Calculated properties

P on a Si site at the Si-terminated NiSi2(111)/O-terminated α-quartz SiO2(0001) coincidence interface, Γ = 1/0.88 atoms/nm², 7:4 interface supercell, twisted by 19.1°, SiO2 lattice strained 2.4% and 2.4%
functional: r²SCAN
remark: not checked against measurements; an idealized interface, with no sites tried inside the SiO2; the partner has distorted
energy of the solute at its most stable segregation site minus that on a substitutional site in bulk NiSi2: -1.07 eV